First-principles data

When AlTe (space group C2/m) is calculated with r2SCAN+rVV10, the C11 is 26.7 GPa, the C12 is 15.9 GPa, the C13 is 10.3 GPa, the C22 is 73.7 GPa, the C23 is 9.0 GPa and the C33 is 54.4 GPa.

We ran r²SCAN on CaPtAs (space group I41md) and found that its Ca 3d projected DOS at the Fermi level (states/eV per Ca atom) is 0.17, its Pt 5d projected DOS at the Fermi level (states/eV per Pt atom) is 0.32, its As 4s projected DOS at the Fermi level (states/eV per As atom) is 0.021 and its As 4p projected DOS at the Fermi level (states/eV per As atom) is 0.47.